{"compound": "HgHBr", "space_group": "P1", "method": "rVV10", "density [g/cm^3]": 6.051, "average distance from each atom to its closest neighbor [Å]": 2.094, "lattice constant a [Å]": 4.082, "b lattice parameter [Å]": 4.086, "c-axis lattice parameter [Å]": 10.69, "⟨dNN⟩ (Br site, 9-fold coordination) [Å]": 3.200}
{"compound": "Zn5CaO6", "space_group": "#21", "method": "r2SCAN", "density [g/cm^3]": 5.099, "average distance from each atom to its closest neighbor [Å]": 1.996, "lattice constant a [Å]": 4.675, "b lattice parameter [Å]": 13.82, "c-axis lattice parameter [Å]": 4.665, "⟨dNN⟩ (Ca site, 4-fold coordination) [Å]": 2.197}